DFT results

Calculations on intermetallic Fe2PtPd (P4/mmm, No. 123) ((001) plane strained biaxially by +0.8%) with PBEsol yield a magnetic moment of 1.6 μB/atom.

Calculations on gold tantalum fluoride (AuTaF6) (P4_2/mcm, No. 132) with HSE06 yield a calculated bandgap energy of 3.6 eV.

Calculations on titanium triselenide (TiSe3) (P2_1/m, No. 11) with LDA (remark: doubtful: it includes the strain energy of another functional's geometry) yield a formation energy from the elements of -0.9 eV atom⁻¹.

With N12, we obtain for Al2SiSnSr (P3m1, No. 156) a calculated bandgap energy of 0.0 eV.

Calculations on intermetallic Pt3Cd2Cu (P-3m1, No. 164) with MACE-MPA-0 (machine-learned potential) (remark: without LO-TO splitting) yield a maximum zone-center phonon frequency (no LO-TO splitting) of 219 cm⁻¹.

With MACE-MPA-0 (machine-learned potential), we obtain for BaCuSn2 (R-3m) a bulk modulus K of 36 GPa.

Calculations on AgInSe2SnTe2 (P1, No. 1) with PBEsol+D3(BJ) yield a hole effective mass (harmonic mean over directions) of 0.183 m_e.

With optB88-vdW, we obtain for BiBrCa4Te2 (I4/mmm, No. 139) a cell volume per atom of 32 Å3/atom.